Simulation summary

rVV10 run on CaFe₂I₆ (space group C2/m, No. 12) (remark: doubtful: the run may have ended in a false, metastable or unconverged electronic or spin state; without LO-TO splitting) finished: highest-frequency Γ mode without LO–TO splitting = 206 cm-1
GAM run on Cs₅AuO₂Te (space group P4/mmm, No. 123) (remark: without LO-TO splitting) finished: highest-frequency Γ mode without LO–TO splitting = 494 cm-1
DFT-PBEsol run on ScCuOSe (space group P4/nmm, No. 129) finished: direction-averaged n(0) = 3.185
BEEF-vdW run on ordered PbSe₁.₅S₀.₅ (space group Fmm2, No. 42) (remark: without LO-TO splitting) finished: highest-frequency Γ mode without LO–TO splitting = 348 cm-1